DFT results

| crystal | space group | theory | formation enthalpy [eV atom⁻¹] |
|---|---|---|---|
| double perovskite Ba2MnMoO6 | Fm-3m | r²SCAN+U | -2.66 |